Crystal & Space group & System & Functional & Remark & Log10 of the vacancies per host atom needed to trap half of the He (100 °C) & Log10 of the vacancies per host atom needed to trap half of the He (400 °C) & Log10 of the vacancies per host atom needed to trap half of the He (800 °C) \\
\hline
titanium & P6$_{3}$/mmc, No. 194 & He at a vacancy trap site & RPBE on rescaled r²SCAN geometries & not checked against measurements & -19.6 & -11.5 & -7.6 \\